Calculated properties

formula; space group; system; method; remark; result; measured
Ta2MnIn; P4/mmm; on the lattice of Hf2MnIn; r2SCAN+SOC; -; density of states within about 0.2 eV of the Fermi level 1.049 states/eV per atom; -
BeAu2GeSe4; Ama2; -; GGA-PBEsol; -; "density 7.188 g/cm³; mean distance to the nearest neighbour 2.330 Å; lattice constant a 8.437 Å; lattice constant b 8.070 Å; lattice constant c 10.74 Å; mean distance from the Au site to its 4 nearest neighbours 2.562 Å"; -
Hf9Ni11; I4/m; -; MACE-MPA-0 (machine-learned potential); -; energy of formation -0.45 eV per atom; -
FeMgSe; P-3m1; -; HSE06+D3(BJ); doubtful: it includes the strain energy of another functional's geometry; energy of formation -0.34 eV per atom; -
HfO2; P42/nmc; -; r2SCAN meta-GGA; -; computed band gap 5.29 eV; HfO2 (phase not stated): band gap 6.0 eV (gate oxide)
Ge5Si8C; R3m; -1% biaxial strain in the (0001) plane; GGA-PBEsol; -; "density of states within about 0.4 eV of the Fermi level 0.095 states/eV per atom; energy relative to the unstrained cell 2.519 meV/atom; mean in-plane stress, positive in tension -1.998 GPa"; -
Ta4Co3Ir3Al6; Fmm2; Fmm2 order with 75% unlike pairs; PET-OMat-S (machine-learned potential); -; volume 14.7 Å³ per atom; -
Y4LuSb5; I4/m; -; MACE-MPA-0 (machine-learned potential); -; energy of formation -1.14 eV per atom; -
manganese(II) oxide; Cm; at 8 GPa; N12; -; largest spin moment on one atom 3.983 μB; MnO (phase not stated) at ambient pressure: ordered moment 4.58 μB (for Mn, type-II antiferromagnetic phase)
Zr2TaMn3; P4/mmm; +0.8% uniaxial strain along [001]; GGA-PBEsol; doubtful; net moment 0.00 μB per atom; -
ScSiIO6; P312; -; M05; -; computed band gap 3.45 eV; -
MgCl2; -; sheet, -0.5% biaxial strain in its plane; GGA-PBEsol; -; ionization potential 8.18 eV; -
Ba2SrS3; P-3m1; -; r2SCAN+D3(BJ); -; mean electron mass 0.43 electron masses; -
orthorhombic MnAl6; -; -; vdW-DF-cx; -; density of states within about 0.4 eV of the Fermi level 0.331 states/eV per atom; -
Mg3Pt2Cd2; R-3m; -; r2SCAN meta-GGA; -; "density of states within about 0.2 eV of the Fermi level 0.339 states/eV per atom; shear modulus (Hill average) 20.27 GPa; Young's modulus (Hill average) 56.54 GPa; elastic constant C11 141.3 GPa; elastic constant C12 109.7 GPa; elastic constant C13 52.63 GPa"; -
Cd6ZnS2Se5; R3m; -2.4% biaxial strain in the (0001) plane; PET-OMat-S (machine-learned potential); -; volume 27.1 Å³ per atom; -
iron digermanide; C2/m; -; GGA-PBEsol; -; "longitudinal speed of sound in a polycrystal 5.633 km/s; transverse speed of sound in a polycrystal 3.219 km/s; elastic Debye temperature 443.3 K"; -
Hf5Fe4Ga; P4/mmm; -; DFT-LDA; -; "elastic constant C33 209.7 GPa; elastic constant C44 63.77 GPa; largest spin moment on one atom 0.316 μB; Poisson's ratio (Hill average) 0.360; longitudinal speed of sound in a polycrystal 4.389 km/s; transverse speed of sound in a polycrystal 2.052 km/s"; -
NbPt3S3Se5; P3m1; +2.25% uniaxial strain along [0001]; DFT-LDA; -; computed band gap 0.00 eV; -
W2MnPtNi2; P4mm; -; WC; not the ground state; net moment 0.51 μB per atom; -
Cd3Sn2Se2Te3; C2/m; on the lattice of Pb3Sn2Se2Te3; DFT-LDA; -; density of states within about 0.2 eV of the Fermi level 0.113 states/eV per atom; -
C7H3F2N; P2_1/m; at 3 GPa; r2SCAN+D3(BJ)-ATM; doubtful; mean electron mass 2.04 electron masses; -
Ti3Ge; Pm-3n; -; optB88-vdW; -; energy of formation -0.42 eV per atom; -
Mg2SiGeP2As2; P1; P1 order with 50% unlike pairs; PET-OMat-S+D3(BJ) (machine-learned potential); -; energy relative to the C2 order with 67% unlike pairs 3.915 meV/atom; -